| crystal | space group | theory | result |
|---|---|---|---|
| orthorhombic TiNiSn | Pnma, no. 62 | r2SCAN | Fermi-level density of states 0.69 per eV per atom |
| hexagonal Ti₄CuGaC₂ | P-6m2, no. 187 | r2SCAN | calculated band gap Eg 0.00 eV |
| cubic Ba₂PdScO₆ | Fm-3m, no. 225 | r2SCAN | free-carrier plasma energy without interband screening 1.49 eV; αs (opaque sample) 80 %; luminous transmittance T_lum for a 10 nm thin film 73 %; mean ε2 over 800–2500 nm (interband only, no Drude term) 1.8 |
| tetragonal LaMnNiSi₂ | I-4m2, no. 119 | r2SCAN | L* 75; a* -1; yellowness (b*) 1; CIELAB chroma 2 |